orthorhombic Ga1 Zr1 [Cmcm] by HISS => calculated band gap E_g 0.0 eV
orthorhombic ordered Zr₅Cu₂In₀.₅Ga₀.₅ [Cmmm], pressurized to 10 GPa by r2SCAN => D(E) averaged from about 0.4 eV below to about 0.4 eV above E_F 0.746 states/eV per atom
orthorhombic Ag2 Bi1 In4 S4 Sb1 [C222] by PBEsol (remark: without LO-TO splitting) => maximum zone-center phonon frequency (no LO-TO splitting) 264 cm-1
fcc Ar [Fm-3m] by PBEsol+D3+SOC => electron effective mass m* 0.57 m_0; vs measured: electron mass 0.5 m_e (solid, from Wannier series of Xe impurity, impurity exciton spectra)
tetragonal Co1 Hf1 Pd1 [I4mm] by BEEF-vdW => D(E) averaged from about 0.2 eV below to about 0.2 eV above E_F 0.739 states/eV per atom, mean magnitude of the group velocity on the Fermi surface 2.540 10⁵ m/s, electron spin polarization in an energy window around E_F -14.08 %, largest on-site spin moment 1.163 μ_B
rhombohedral Br3 La1 [R-3], at the lattice parameters of YBr₃ by rVV10 => electron effective mass m* 1.81 m_0
trigonal C2 Nb3 P2 Sc1 [P3m1], ε_[1-100] = +1%, uniaxial by PBEsol => D(E) averaged from about 0.2 eV below to about 0.2 eV above E_F 0.228 states/eV per atom, total energy per atom referenced to zero strain 1.185 meV per atom, uniaxial tensile stress (negative in compression) 2.814 GPa
trigonal B1 Ga2 In3 N6 [P3m1] by HSE06 => calculated band gap E_g 0.9 eV